Computed values

GGA-PBEsol gives the potassium vanadium telluride KVTe2 (R3m, No. 160) a calculated band gap of 0.00 eV. As measured, unstrained TiO2 (rutile, P42/mnm) has a band gap of 3.0 eV (direct). GW (G0W0@PBE) gives rutile (titanium dioxide) (-3% equibiaxial strain in (001), other strain components zero) a calculated band gap of 3.30 eV. HSE gives GeHf2O6 (C222, No. 21) (+2% equibiaxial strain in (100), other strain components zero) a calculated band gap of 5.73 eV. GGA-PBEsol predicts that HfZrTi2O8 (Pmm2) (at 7.5 GPa) has a calculated band gap of 2.27 eV. PBE0 predicts that the sodium silver oxide Na3AgO3 (P42/mnm, No. 136) has a calculated band gap of 3.84 eV. GGA-PBE predicts that sodium orthosilicate (P-1, No. 2) (under uniaxial strain of -2% in the [010] direction) has a calculated band gap of 3.23 eV. RPBE predicts that CdZnS2 (Pm) has a calculated band gap of 1.55 eV. HSE06@PBE predicts that the sodium lithium niobium oxide NaLiNb2O6 (R3, No. 146) ((11-20) biaxial strain, ε = +1.6%) has a calculated band gap of 5.01 eV.